HfN2Zr [#187], (11-20)-oriented surface, 9.5 Å slab / DFT (PBE) / average distance from each atom to its closest neighbor 2.185 Å / slab thickness d between the centres of the outermost atoms 7.926 Å / minimum atomic pair distance r_min 2.074 Å
Bi4InSbTe9 [#8], two-dimensional (2D) nanosheet, 1 monolayer / PBE+D3(BJ) / average distance from each atom to its closest neighbor 3.032 Å / height difference Δz between the highest and lowest atoms 7.528 Å / cell length a 4.313 Å / lattice parameter b 22.36 Å